DFT results

Formula	Space group	System	Method	Result
hexagonal TaNbC2	P-6m2, No. 187	at 20 GPa	PBEsol+DMFT	maximum long-time d-shell magnetic moment in the paramagnetic phase 0.000 μB; largest unscreened (instantaneous) d-shell local moment 1.651 μB; quasiparticle mass renormalisation 1.027
rhombohedral SbNiF6	R-3, No. 148	at 1.5 GPa	PBEsol+DMFT	maximum long-time d-shell magnetic moment in the paramagnetic phase 1.899 μB; largest unscreened (instantaneous) d-shell local moment 1.931 μB
Mn4Pd4Ni	I4/mmm	-	PBEsol+DMFT	maximum long-time d-shell magnetic moment in the paramagnetic phase 3.813 μB; largest unscreened (instantaneous) d-shell local moment 3.922 μB
orthorhombic Ta4FeCu3	Pmmm, No. 47	-	PBEsol+DMFT	maximum long-time d-shell magnetic moment in the paramagnetic phase 0.873 μB; largest unscreened (instantaneous) d-shell local moment 1.884 μB; quasiparticle mass renormalisation 1.536
trigonal NbWCo10	P312, No. 149	at 1.5 GPa	PBEsol+DMFT	maximum long-time d-shell magnetic moment in the paramagnetic phase 0.475 μB; largest unscreened (instantaneous) d-shell local moment 1.733 μB; quasiparticle mass renormalisation 1.685
cubic LiNbIrAl	F-43m, No. 216	-	PBEsol+DMFT	maximum long-time d-shell magnetic moment in the paramagnetic phase 0.026 μB; largest unscreened (instantaneous) d-shell local moment 1.723 μB
tetragonal IrRh6In	P4/mmm, No. 123	-1.5% uniaxial strain along [001]	PBEsol+DMFT	maximum long-time d-shell magnetic moment in the paramagnetic phase 0.120 μB; largest unscreened (instantaneous) d-shell local moment 1.315 μB; quasiparticle mass renormalisation 1.168
rhombohedral Co2Cu5Al	R-3m, No. 166	-1.5% uniaxial strain along [0001]	PBEsol+DMFT	maximum long-time d-shell magnetic moment in the paramagnetic phase 0.929 μB; largest unscreened (instantaneous) d-shell local moment 1.629 μB; quasiparticle mass renormalisation 2.498
tetragonal Ir5CoAl4	P4/mmm, No. 123	-	PBEsol+DMFT	maximum long-time d-shell magnetic moment in the paramagnetic phase 1.826 μB; largest unscreened (instantaneous) d-shell local moment 2.014 μB
orthorhombic MnB4	Pnnm, No. 58	-	PBEsol+DMFT	maximum long-time d-shell magnetic moment in the paramagnetic phase 0.435 μB; largest unscreened (instantaneous) d-shell local moment 1.790 μB; quasiparticle mass renormalisation 1.853
monoclinic C6H8Br2N2Ni	P2/c, No. 13	-	PBEsol+DMFT	maximum long-time d-shell magnetic moment in the paramagnetic phase 1.462 μB; largest unscreened (instantaneous) d-shell local moment 1.565 μB
tetragonal Fe5Pt3	I4/mmm, No. 139	-	PBEsol+DMFT	maximum long-time d-shell magnetic moment in the paramagnetic phase 2.518 μB; largest unscreened (instantaneous) d-shell local moment 2.779 μB
Fe8Ag	I4/mmm	-3.6% biaxial strain in the (001) plane, other dimensions held	PBEsol+DMFT	maximum long-time d-shell magnetic moment in the paramagnetic phase 1.687 μB; largest unscreened (instantaneous) d-shell local moment 2.290 μB
rhombohedral TiAlO3	R-3, No. 148	-	PBEsol+DMFT	maximum long-time d-shell magnetic moment in the paramagnetic phase 0.634 μB; largest unscreened (instantaneous) d-shell local moment 1.360 μB; quasiparticle mass renormalisation 2.183
PtRhNiAl3	P4mm	-2.4% uniaxial strain along [110]	PBEsol+DMFT	maximum long-time d-shell magnetic moment in the paramagnetic phase 0.035 μB; largest unscreened (instantaneous) d-shell local moment 1.107 μB; quasiparticle mass renormalisation 1.067
tetragonal Ca2CuAgNiO2S2	I-4m2, No. 119	-	PBEsol+DMFT	maximum long-time d-shell magnetic moment in the paramagnetic phase 1.611 μB; largest unscreened (instantaneous) d-shell local moment 1.712 μB